DFT-PBEsol run on In4Al3P6Bi [Cm] finished: Debye temperature from elastic constants = 311.5 K